Simulation summary

With AM05, we obtain for HfScW₂VMo in Cm a density of states within about 0.4 eV of the Fermi level of 1.178 states/eV per atom.